Relaxed structures from a DFT study of interstitial H near the interface of amorphous Al2O3 on monolayer MoS2

They can include metastable forms and reference structures, such as a clean host or a free molecule. Learned potentials proposed many of the starting structures, and made any amorphous part.

A periodic cell (Al60H9Mo16O94S32, charge +1), relaxed in r2SCAN+rVV10:
211
Lattice="12.6898 0 0 0 10.9897 0 0 0 19.6064" pbc="T T T"
S 3.666 1.563 1.538
S 6.836 1.562 1.537
S 10.008 1.56 1.542
S 5.247 4.299 1.54
S 8.421 4.303 1.533
S 11.604 4.308 1.528
S 3.675 7.048 1.527
S 0.495 7.058 1.514
S 6.833 7.05 1.537
S 10.002 7.065 1.53
S 2.093 9.8 1.542
S 5.258 9.804 1.528
S 8.422 9.806 1.535
S 0.469 1.57 1.61
S 2.074 4.304 1.561
S 11.565 9.803 1.551
Mo 2.087 0.648 3.099
Mo 5.251 0.643 3.093
Mo 8.419 0.644 3.095
Mo 11.582 0.637 3.115
Mo 0.489 3.413 3.125
Mo 3.665 3.389 3.106
Mo 6.837 3.391 3.099
Mo 10.014 3.401 3.091
Mo 2.082 6.147 3.083
Mo 5.248 6.129 3.097
Mo 8.427 6.133 3.087
Mo 11.597 6.148 3.073
Mo 0.48 8.883 3.08
Mo 3.683 8.875 3.087
Mo 6.839 8.893 3.09
Mo 9.999 8.889 3.105
S 11.588 4.344 4.637
S 0.492 7.058 4.64
S 6.84 7.054 4.645
S 10.011 7.052 4.645
S 2.077 9.776 4.613
S 0.49 1.563 4.668
S 3.669 1.553 4.653
S 6.834 1.559 4.657
S 10.003 1.571 4.651
S 2.084 4.335 4.661
S 5.252 4.302 4.663
S 8.427 4.308 4.655
S 3.667 7.051 4.652
S 5.255 9.801 4.652
S 8.416 9.805 4.662
S 11.596 9.791 4.661
H 1.861 10.741 6.567
H 8.35 6.997 6.838
H 8.929 1.962 7.047
H 3.157 2.417 7.306
O 2.189 0.018 7.438
O 2.191 2.735 7.359
O 11.308 3.596 7.359
O 11.599 6.668 7.738
O 10.501 9.242 7.651
O 12.283 0.728 7.821
O 4.69 2.154 7.763
O 8.514 6.973 7.793
O 0.711 8.965 7.834
O 9.376 1.682 7.85
O 1.031 5.421 8.028
Al 11.152 2.087 8.145
O 6.659 4.65 8.12
O 3.86 4.893 8.085
Al 11.957 4.97 8.138
Al 1.263 1.418 8.222
Al 10.207 7.665 8.234
Al 11.961 9.955 8.201
Al 0.741 7.219 8.286
O 2.704 7.657 8.322
O 4.488 10.014 8.329
Al 5.244 3.696 8.423
Al 2.21 4.185 8.425
Al 2.47 9.471 8.432
O 5.602 7.221 8.549
Al 5.128 0.714 8.655
Al 7.108 6.188 8.678
Al 3.948 6.511 8.773
O 6.795 1.189 9.136
O 0.421 2.844 9.241
Al 5.452 8.838 9.249
Al 8.536 1.487 9.422
O 2.31 1.225 9.639
O 10.784 1.976 9.914
O 11.522 4.924 9.875
O 0.242 7.368 10.002
O 10.108 7.431 9.981
O 11.967 9.942 9.99
O 2.6 3.909 10.127
O 6.794 9.497 10.108
O 9.318 0.074 10.19
O 5.218 3.449 10.219
O 2.084 9.768 10.196
O 7.573 6.379 10.41
O 4.785 0.603 10.46
O 3.752 6.234 10.54
Al 1.625 2.53 10.623
Al 11.763 3.316 10.631
O 8.006 2.64 10.675
O 4.528 8.687 10.74
Al 11.16 0.309 10.823
Al 11.53 6.497 10.781
Al 3.031 0.242 10.927
Al 6.189 1.983 10.873
Al 0.566 8.921 10.874
Al 8.094 10.207 11.033
Al 3.994 4.525 11.116
Al 8.953 7.274 11.345
O 0.069 0.942 11.409
Al 3.442 7.638 11.637
Al 5.482 10.102 11.568
O 0.478 3.294 11.829
O 6.95 0.309 11.912
Al 6.828 5.721 11.851
O 10.565 3.577 12.008
O 2.59 1.768 12.093
Al 8.86 3.162 12.089
O 10.193 6.283 12.14
O 1.773 7.994 12.129
O 8.752 8.937 12.066
O 5.332 5.034 12.329
O 12.559 5.744 12.252
O 12.046 8.415 12.283
O 3.839 10.423 12.373
O 10.607 10.802 12.533
O 5.832 2.36 12.641
O 2.887 4.437 12.646
O 7.759 4.427 12.676
Al 0.745 1.585 12.88
O 7.738 6.901 12.915
O 6.084 9.042 12.876
Al 1.016 4.46 13.092
Al 10.975 4.96 13.073
Al 0.492 7.196 13.115
O 8.836 1.83 13.23
O 4.045 7.196 13.326
Al 10.856 9.23 13.324
Al 7.072 1.264 13.619
Al 3.219 2.748 13.604
Al 6.067 3.854 13.7
Al 7.69 8.662 13.686
O 1.476 0.098 13.755
Al 10.31 1.035 13.753
Al 3.2 10.835 13.889
Al 3.4 5.67 14.034
O 12.005 1.557 14.082
O 1.488 2.886 14.128
Al 8.199 5.644 14.111
O 1.567 5.931 14.143
Al 5.041 8.437 14.15
O 12.21 4.365 14.299
O 9.7 4.726 14.318
O 4.33 3.968 14.519
O 9.539 8.604 14.489
O 12.055 7.146 14.65
O 3.759 1.337 14.655
O 7.056 10.857 14.692
O 6.884 2.667 14.812
O 6.628 5.251 14.815
O 11.906 9.7 14.756
O 3.787 9.5 14.939
O 6.511 8.06 15.06
Al 0.365 10.957 15.081
O 9.86 0.311 15.267
Al 12.614 2.824 15.375
Al 0.067 5.629 15.653
O 8.607 6.495 15.732
Al 10.271 7.12 15.681
O 3.661 5.976 15.869
Al 12.623 8.414 15.972
Al 9.976 4.326 16.057
O 1.276 9.642 16.141
O 10.826 2.779 16.231
Al 9.884 9.762 16.23
O 0.517 1.29 16.258
Al 4.433 4.411 16.284
Al 4.076 1.507 16.416
O 11.065 5.656 16.416
Al 6.904 0.029 16.5
O 0.704 4.114 16.471
Al 7.238 5.446 16.517
Al 3.049 9.64 16.541
Al 7.034 2.757 16.586
O 0.923 6.995 16.601
Al 9.853 1.368 16.702
O 10.958 8.393 16.727
Al 6.837 8.49 16.731
O 5.733 1.446 16.839
O 3.384 3.087 16.846
O 8.397 4.089 16.801
O 8.219 9.567 16.808
O 8.143 1.406 17.044
O 5.959 4.236 17.081
Al 2.541 6.604 17.146
O 5.679 9.729 17.106
O 3.018 0.297 17.212
Al 1.965 3.823 17.646
O 6.748 6.885 17.573
O 3.261 8.218 17.607
O 10.52 10.976 17.591
Al 1.357 0.791 17.698
H 4.148 8.284 18.001
H 11.333 10.834 18.116
O 2.6 5.297 18.244
H 6.586 6.777 18.52
O 1.51 2.365 18.57
O 0.338 10.767 18.637
H 0.626 10.022 19.166
H 1.032 2.362 19.421

A periodic cell (Al60H9Mo16O94S32, net moment 1 μB), relaxed in r2SCAN+rVV10:
211
Lattice="12.6898 0 0 0 10.9897 0 0 0 19.6064" pbc="T T T"
S 3.602 1.676 1.532
S 6.764 1.679 1.535
S 9.929 1.68 1.54
S 1.999 4.426 1.535
S 5.18 4.422 1.536
S 8.347 4.426 1.532
S 11.522 4.431 1.523
S 0.418 7.177 1.513
S 3.607 7.163 1.527
S 6.76 7.172 1.546
S 9.924 7.184 1.533
S 5.192 9.917 1.528
S 8.347 9.921 1.539
S 11.489 9.921 1.548
S 0.39 1.685 1.604
S 2.026 9.913 1.552
Mo 2.017 0.768 3.09
Mo 5.18 0.755 3.087
Mo 8.343 0.762 3.091
Mo 11.498 0.75 3.108
Mo 0.413 3.538 3.105
Mo 3.589 3.509 3.087
Mo 6.765 3.51 3.093
Mo 9.936 3.522 3.084
Mo 5.176 6.245 3.097
Mo 2.006 6.263 3.074
Mo 8.35 6.251 3.088
Mo 11.521 6.266 3.07
Mo 0.398 8.998 3.076
Mo 3.62 8.988 3.083
Mo 6.766 9.01 3.095
Mo 9.925 9.008 3.103
S 0.415 1.684 4.649
S 3.599 1.675 4.635
S 6.76 1.677 4.648
S 9.924 1.694 4.643
S 2.01 4.447 4.64
S 5.175 4.415 4.65
S 8.353 4.424 4.648
S 11.516 4.459 4.625
S 0.419 7.173 4.63
S 3.591 7.165 4.644
S 6.767 7.17 4.648
S 9.937 7.171 4.642
S 2.005 9.896 4.597
S 5.182 9.92 4.648
S 8.345 9.926 4.658
S 11.522 9.912 4.654
H 1.968 10.747 6.532
H 8.358 6.954 6.854
H 9.074 1.978 7.061
H 3.141 2.423 7.287
O 2.214 0.004 7.44
O 2.181 2.736 7.368
O 11.298 3.618 7.398
O 10.491 9.254 7.686
O 4.695 2.137 7.782
O 11.593 6.685 7.785
O 8.511 6.953 7.813
O 12.295 0.723 7.877
O 9.452 1.709 7.905
O 0.712 8.959 7.857
O 3.854 4.871 8.109
O 1.022 5.422 8.071
Al 1.282 1.394 8.206
Al 11.235 2.133 8.243
O 6.663 4.621 8.165
Al 11.945 4.988 8.165
Al 11.961 9.951 8.22
Al 0.734 7.218 8.309
Al 10.188 7.678 8.254
O 4.511 10.003 8.321
Al 5.239 3.678 8.433
Al 2.2 4.177 8.443
O 2.708 7.642 8.353
Al 2.467 9.455 8.429
O 5.61 7.191 8.55
Al 5.142 0.698 8.655
Al 7.115 6.162 8.704
Al 3.955 6.489 8.786
O 6.81 1.185 9.164
O 0.38 2.833 9.245
Al 5.466 8.816 9.223
Al 8.553 1.515 9.428
O 2.302 1.221 9.637
O 11.5 4.951 9.912
O 10.79 2.014 10.02
O 0.238 7.371 10.033
O 10.073 7.467 10.007
O 11.972 9.925 10.017
O 2.571 3.879 10.146
O 6.809 9.468 10.084
O 9.333 0.094 10.188
O 5.208 3.421 10.236
O 2.087 9.761 10.19
O 7.571 6.346 10.446
O 4.784 0.584 10.465
Al 1.575 2.495 10.63
O 3.781 6.191 10.555
O 8.009 2.678 10.68
Al 11.732 3.379 10.715
O 4.541 8.659 10.71
Al 11.186 0.309 10.833
Al 11.509 6.534 10.799
Al 3.017 0.234 10.922
Al 6.198 1.974 10.874
Al 0.59 8.917 10.898
Al 8.096 10.209 10.987
Al 3.989 4.477 11.127
O 0.117 0.92 11.407
Al 8.917 7.302 11.387
Al 3.476 7.612 11.629
Al 5.454 10.079 11.553
O 6.956 0.287 11.891
O 0.462 3.283 11.858
Al 6.839 5.697 11.903
O 2.572 1.732 12.103
Al 8.857 3.197 12.096
O 10.546 3.673 12.115
O 1.814 7.972 12.128
O 8.728 8.986 12.09
O 10.212 6.364 12.159
O 12.566 5.741 12.291
O 12.117 8.421 12.344
O 3.796 10.374 12.343
O 5.35 4.979 12.385
O 10.641 10.778 12.525
O 5.898 2.339 12.649
O 2.919 4.358 12.654
O 7.812 4.452 12.788
Al 0.774 1.534 12.898
O 7.691 6.943 12.928
O 6.021 9.066 12.895
Al 1.034 4.431 13.122
Al 10.995 5.079 13.14
Al 0.567 7.166 13.149
O 8.87 1.827 13.19
O 4.085 7.152 13.286
Al 10.843 9.184 13.3
Al 7.132 1.212 13.571
Al 3.239 2.695 13.626
Al 10.336 1.024 13.724
Al 7.642 8.887 13.727
O 1.45 0.015 13.764
Al 6.083 3.802 13.773
Al 3.18 10.736 13.88
Al 3.499 5.597 14.006
O 12.022 1.529 14.079
O 1.499 2.841 14.147
O 1.642 5.877 14.129
Al 8.127 5.804 14.21
Al 5.042 8.359 14.179
O 12.21 4.343 14.351
O 9.59 8.472 14.447
O 9.762 5.164 14.488
O 3.794 1.237 14.586
O 4.346 3.877 14.572
O 7.26 10.704 14.584
O 12.148 7.079 14.697
O 6.925 2.555 14.821
O 11.746 9.706 14.843
O 6.649 5.204 14.908
O 3.818 9.454 14.968
O 6.542 8.109 15.067
Al 0.336 10.868 15.093
O 9.835 0.33 15.22
Al 12.649 2.758 15.38
Al 0.103 5.542 15.734
O 3.824 5.991 15.748
Al 10.259 7.005 15.693
O 8.47 6.663 15.999
O 1.212 9.504 16.031
Al 10.018 4.299 16.134
Al 12.658 8.231 16.07
Al 10.15 9.711 16.066
O 10.845 2.747 16.208
O 0.557 1.209 16.255
Al 4.139 1.316 16.337
Al 4.305 4.367 16.445
O 0.732 4.012 16.517
O 11.106 5.603 16.54
Al 2.92 9.435 16.528
Al 7.19 10.852 16.453
Al 7.021 2.595 16.587
Al 7.161 5.281 16.639
O 5.813 1.141 16.727
Al 9.921 1.306 16.686
O 1.007 6.834 16.677
Al 7.315 8.128 16.66
O 11.003 8.257 16.745
O 8.472 9.479 16.659
O 3.392 2.838 16.792
O 8.41 4.012 16.782
O 3.046 0.128 17.139
O 8.213 1.318 17.07
O 5.919 4.021 17.092
Al 2.742 6.613 17.073
O 6.248 9.497 17.35
O 10.728 10.927 17.443
O 3.367 8.148 17.527
Al 2.041 3.656 17.613
Al 1.433 0.714 17.689
O 6.698 6.713 17.651
H 5.371 9.441 17.738
O 3.031 5.061 17.879
H 11.468 10.765 18.067
H 6.035 6.758 18.348
O 0.432 10.605 18.542
O 1.572 2.261 18.598
H 0.713 10.098 19.309
H 1.06 2.252 19.441

A periodic cell (Al60H9Mo16O94S32, net moment 1 μB), relaxed in r2SCAN+rVV10:
211
Lattice="12.6898 0 0 0 10.9897 0 0 0 19.6064" pbc="T T T"
S 3.659 1.655 1.506
S 6.825 1.659 1.508
S 9.994 1.661 1.514
S 2.057 4.41 1.511
S 5.243 4.407 1.501
S 8.411 4.412 1.502
S 11.586 4.414 1.497
S 3.665 7.149 1.502
S 0.482 7.163 1.491
S 6.825 7.158 1.517
S 9.985 7.167 1.506
S 2.082 9.897 1.531
S 5.247 9.898 1.509
S 8.408 9.901 1.514
S 11.551 9.899 1.53
S 0.451 1.663 1.59
Mo 11.584 6.25 3.044
Mo 2.079 0.749 3.073
Mo 5.239 0.74 3.063
Mo 8.405 0.744 3.064
Mo 11.558 0.73 3.087
Mo 0.472 3.519 3.084
Mo 3.65 3.489 3.057
Mo 6.829 3.493 3.061
Mo 9.999 3.506 3.057
Mo 2.068 6.247 3.052
Mo 5.24 6.234 3.065
Mo 8.409 6.236 3.062
Mo 0.461 8.98 3.059
Mo 3.674 8.97 3.063
Mo 6.827 8.988 3.071
Mo 9.986 8.988 3.08
S 0.475 1.666 4.629
S 3.661 1.662 4.613
S 6.823 1.663 4.62
S 9.988 1.677 4.614
S 2.075 4.427 4.616
S 5.238 4.399 4.614
S 8.414 4.407 4.619
S 11.576 4.445 4.599
S 3.655 7.145 4.62
S 0.481 7.153 4.609
S 6.826 7.152 4.624
S 9.999 7.151 4.617
S 2.065 9.881 4.586
S 5.242 9.903 4.624
S 8.405 9.908 4.633
S 11.58 9.891 4.635
H 1.949 10.698 6.583
H 8.328 7.02 6.769
H 8.826 1.705 6.932
H 3.169 2.336 7.305
O 11.384 3.506 7.302
O 2.211 2.661 7.372
O 2.197 10.943 7.49
O 11.641 6.55 7.735
O 8.509 6.921 7.718
O 10.516 9.141 7.718
O 12.27 0.663 7.836
O 9.305 1.612 7.761
O 4.694 2.097 7.826
O 0.705 8.902 7.902
Al 11.074 1.999 8.016
O 6.662 4.591 8.029
O 3.882 4.857 8.078
O 1.071 5.357 8.07
Al 12.011 4.845 8.154
Al 10.224 7.528 8.198
Al 11.96 9.892 8.242
Al 1.26 1.365 8.251
Al 0.728 7.144 8.311
Al 5.26 3.661 8.406
Al 2.25 4.119 8.419
O 2.705 7.613 8.354
O 4.516 9.966 8.422
Al 2.451 9.411 8.481
Al 7.113 6.122 8.599
O 5.609 7.186 8.569
Al 5.146 0.663 8.71
Al 3.955 6.471 8.772
O 6.809 1.153 9.176
O 0.497 2.789 9.258
Al 5.485 8.783 9.329
Al 8.562 1.481 9.399
O 2.307 1.142 9.689
O 10.693 1.96 9.779
O 11.576 4.746 9.89
O 10.107 7.164 9.909
O 0.204 7.297 10.034
O 11.987 9.944 10.047
O 9.3 0.047 10.14
O 2.691 3.858 10.117
O 5.286 3.484 10.227
O 6.824 9.42 10.222
O 7.567 6.241 10.319
O 2.094 9.688 10.262
O 4.835 0.592 10.536
O 3.743 6.22 10.549
Al 1.702 2.524 10.632
Al 11.832 3.094 10.647
O 8.019 2.609 10.678
Al 11.515 6.317 10.745
Al 11.073 0.316 10.764
O 4.588 8.646 10.838
Al 6.206 2 10.863
Al 0.524 8.844 10.917
Al 3.079 0.184 10.962
Al 4.023 4.522 11.132
Al 8.178 10.121 11.061
Al 8.939 7.136 11.298
O 12.542 1.18 11.368
Al 3.402 7.636 11.638
Al 5.544 10.033 11.691
O 0.572 3.326 11.835
Al 6.821 5.661 11.793
O 9.137 8.84 11.781
O 7.049 0.19 12.044
O 10.608 3.436 12.04
O 2.58 1.72 12.115
Al 8.867 3.147 12.087
O 10.182 6.146 12.127
O 1.722 7.939 12.159
O 12.541 5.71 12.289
O 5.323 5.018 12.373
O 12.005 8.44 12.362
O 3.844 10.376 12.417
O 10.549 10.885 12.482
O 5.865 2.342 12.653
O 2.909 4.411 12.663
O 7.737 4.373 12.676
O 7.729 6.854 12.752
Al 0.72 1.605 12.862
Al 10.493 9.189 12.999
Al 1.036 4.457 13.114
Al 10.988 4.859 13.08
Al 0.411 7.184 13.146
O 6.098 9.08 13.124
O 8.797 1.857 13.265
O 4.029 7.196 13.294
Al 7.076 1.296 13.629
Al 3.224 2.728 13.643
O 1.393 0.053 13.697
Al 10.296 1.075 13.74
Al 6.068 3.883 13.743
Al 3.132 10.783 13.907
Al 3.42 5.666 14.003
Al 8.234 5.701 14.006
O 12 1.537 14.097
O 1.496 2.857 14.151
O 1.554 5.903 14.167
O 12.221 4.315 14.336
O 9.689 4.659 14.319
Al 4.964 8.346 14.277
Al 7.467 9.228 14.329
O 9.285 8.954 14.358
O 3.772 1.284 14.63
O 4.316 3.971 14.598
O 11.991 7.077 14.712
O 6.691 5.275 14.843
O 7.037 10.931 14.831
O 6.842 2.667 14.858
O 11.669 9.721 14.876
O 3.748 9.493 14.997
Al 0.249 10.92 15.031
O 9.77 0.438 15.262
Al 12.643 2.778 15.398
O 6.343 8.239 15.394
O 8.702 6.581 15.578
Al 0.114 5.564 15.685
O 3.74 6.126 15.73
Al 10.379 6.94 15.822
Al 9.964 4.233 16.043
Al 12.564 8.371 16
O 1.177 9.592 16.005
Al 10.015 9.754 15.975
O 0.536 1.234 16.238
O 10.863 2.746 16.288
Al 4.125 1.419 16.381
Al 4.189 4.516 16.405
O 0.739 4.056 16.506
O 11.094 5.497 16.504
Al 7.351 5.63 16.485
Al 7.085 2.758 16.59
O 0.913 6.927 16.631
Al 2.868 9.513 16.554
Al 7.109 0.084 16.674
O 10.895 8.311 16.741
O 8.279 9.578 16.678
Al 9.931 1.33 16.757
O 3.389 2.947 16.821
O 8.346 4.128 16.779
O 5.79 1.405 16.891
Al 2.64 6.722 17.08
Al 6.985 8.373 17.058
O 3.039 0.208 17.164
O 8.221 1.467 17.165
O 5.849 4.261 17.171
O 10.627 10.893 17.484
Al 2.007 3.716 17.639
O 3.246 8.235 17.585
Al 1.393 0.745 17.674
O 6.965 6.795 17.688
O 6.121 9.832 17.68
O 2.974 5.154 17.854
H 5.802 4.401 18.134
H 11.384 10.704 18.072
H 5.359 9.93 18.257
O 0.418 10.625 18.541
O 1.536 2.299 18.581
H 0.734 10.088 19.273
H 1.05 2.268 19.442

A periodic cell (Al60H9Mo16O94S32, charge -1), relaxed in r2SCAN+rVV10:
211
Lattice="12.6898 0 0 0 10.9897 0 0 0 19.6064" pbc="T T T"
S 3.585 1.72 1.522
S 6.75 1.733 1.517
S 9.917 1.733 1.531
S 1.995 4.469 1.498
S 5.168 4.473 1.523
S 8.342 4.485 1.505
S 11.507 4.477 1.512
S 0.397 7.219 1.507
S 3.577 7.223 1.523
S 6.743 7.225 1.532
S 9.905 7.242 1.525
S 5.209 9.985 1.466
S 8.335 9.97 1.525
S 11.479 9.97 1.511
S 0.371 1.735 1.604
S 2.008 9.939 1.553
Mo 2 0.804 3.08
Mo 5.169 0.784 3.068
Mo 8.325 0.812 3.075
Mo 11.472 0.766 3.098
Mo 0.43 3.608 3.094
Mo 3.564 3.559 3.07
Mo 6.776 3.575 3.075
Mo 9.908 3.579 3.073
Mo 1.97 6.278 3.062
Mo 5.155 6.298 3.082
Mo 8.328 6.293 3.073
Mo 11.499 6.311 3.061
Mo 0.338 9.037 3.071
Mo 3.682 9.083 3.067
Mo 6.733 9.075 3.078
Mo 9.939 9.083 3.093
S 0.397 1.73 4.63
S 3.587 1.72 4.614
S 6.744 1.731 4.631
S 9.907 1.746 4.628
S 2.014 4.491 4.648
S 5.163 4.465 4.629
S 8.344 4.484 4.644
S 11.501 4.503 4.613
S 0.402 7.209 4.619
S 3.564 7.227 4.62
S 6.749 7.224 4.629
S 9.913 7.227 4.629
S 1.997 9.923 4.577
S 8.327 9.976 4.643
S 5.2 9.991 4.672
S 11.512 9.964 4.675
H 1.991 10.749 6.518
H 8.363 6.949 6.844
H 9.053 1.809 7.005
H 3.121 2.414 7.261
O 2.169 2.728 7.375
O 11.298 3.6 7.403
O 2.204 10.985 7.442
O 10.483 9.248 7.71
O 4.697 2.127 7.792
O 11.596 6.672 7.793
O 8.511 6.943 7.806
O 12.288 0.711 7.887
O 9.431 1.663 7.881
O 0.709 8.946 7.872
O 3.857 4.86 8.111
O 1.023 5.411 8.08
Al 1.274 1.384 8.209
Al 11.196 2.102 8.205
O 6.666 4.61 8.181
Al 11.947 4.971 8.159
Al 10.186 7.662 8.247
Al 11.96 9.939 8.223
Al 0.731 7.205 8.31
O 4.501 9.993 8.327
Al 5.241 3.667 8.43
Al 2.205 4.168 8.441
O 2.707 7.633 8.366
Al 2.461 9.447 8.425
O 5.61 7.182 8.552
Al 5.144 0.685 8.65
Al 7.117 6.156 8.697
Al 3.957 6.479 8.781
O 6.814 1.166 9.17
Al 5.458 8.805 9.22
O 0.39 2.828 9.264
Al 8.56 1.502 9.424
O 2.295 1.209 9.643
O 11.504 4.929 9.909
O 10.767 2.001 9.987
O 0.239 7.355 10.04
O 10.077 7.446 10.004
O 11.973 9.913 10.025
O 2.585 3.875 10.146
O 6.801 9.46 10.08
O 9.331 0.078 10.196
O 5.215 3.41 10.239
O 2.085 9.752 10.195
O 7.573 6.339 10.444
O 4.784 0.574 10.465
Al 1.592 2.498 10.632
O 3.794 6.179 10.555
O 8.013 2.663 10.677
Al 11.749 3.344 10.689
O 4.539 8.65 10.713
Al 11.171 0.293 10.831
Al 11.511 6.507 10.791
Al 3.018 0.223 10.921
Al 6.201 1.962 10.869
Al 0.591 8.901 10.899
Al 8.088 10.196 10.983
Al 4 4.467 11.129
O 0.08 0.93 11.412
Al 8.923 7.288 11.383
Al 3.482 7.595 11.631
Al 5.451 10.07 11.551
O 6.955 0.277 11.889
O 0.473 3.279 11.859
Al 6.847 5.682 11.899
O 2.57 1.721 12.102
Al 8.867 3.184 12.089
O 10.558 3.649 12.101
O 1.821 7.953 12.129
O 8.716 8.969 12.079
O 10.216 6.346 12.157
O 12.569 5.733 12.295
O 3.798 10.368 12.346
O 5.359 4.968 12.385
O 12.134 8.421 12.36
O 10.634 10.759 12.533
O 5.901 2.329 12.648
O 2.927 4.347 12.656
O 7.821 4.439 12.779
Al 0.764 1.531 12.896
O 7.699 6.928 12.927
O 6.023 9.053 12.89
Al 1.039 4.422 13.125
Al 11 5.054 13.132
O 8.875 1.815 13.186
Al 0.572 7.154 13.156
O 4.094 7.137 13.289
Al 10.867 9.18 13.321
Al 7.136 1.207 13.565
Al 3.24 2.681 13.631
Al 10.34 1.012 13.729
Al 7.65 8.865 13.71
O 1.449 0.005 13.752
Al 6.083 3.792 13.775
Al 3.18 10.718 13.885
Al 3.501 5.585 14.014
O 12.017 1.534 14.076
O 1.502 2.83 14.149
O 1.648 5.867 14.128
Al 8.136 5.786 14.207
Al 5.049 8.35 14.179
O 12.215 4.332 14.353
O 9.6 8.465 14.445
O 9.763 5.127 14.478
O 3.794 1.221 14.588
O 4.349 3.863 14.575
O 7.266 10.697 14.573
O 12.153 7.073 14.706
O 6.934 2.549 14.818
O 6.654 5.197 14.902
O 11.753 9.706 14.86
O 3.827 9.438 14.966
O 6.556 8.103 15.056
Al 0.369 10.833 15.103
O 9.837 0.322 15.229
Al 12.653 2.738 15.383
Al 0.095 5.521 15.743
Al 10.265 7.005 15.696
O 3.818 5.976 15.753
O 8.476 6.654 15.986
O 1.25 9.467 16.01
Al 10.015 4.286 16.131
Al 12.678 8.211 16.094
Al 10.158 9.708 16.083
O 10.848 2.738 16.214
O 0.568 1.184 16.25
Al 4.141 1.299 16.344
Al 7.196 10.857 16.427
O 0.73 3.99 16.523
Al 4.292 4.353 16.461
O 11.098 5.592 16.535
Al 7.023 2.597 16.588
Al 7.16 5.281 16.638
Al 2.967 9.41 16.553
O 5.821 1.152 16.725
Al 9.927 1.298 16.697
O 0.995 6.799 16.691
Al 7.304 8.133 16.655
O 8.471 9.474 16.669
O 3.387 2.817 16.794
O 8.406 4.008 16.779
O 11.011 8.25 16.752
O 3.053 0.112 17.141
O 8.216 1.315 17.062
O 5.918 4.023 17.087
Al 2.73 6.585 17.088
O 6.138 9.507 17.222
O 10.727 10.918 17.456
Al 2.034 3.626 17.631
O 6.704 6.72 17.649
O 3.336 8.108 17.553
Al 1.437 0.686 17.697
O 3.032 5.028 17.874
H 5.712 9.627 18.078
H 11.476 10.752 18.071
H 6.069 6.758 18.374
O 0.436 10.537 18.496
O 1.553 2.229 18.599
H 0.685 10.113 19.326
H 1.065 2.209 19.467
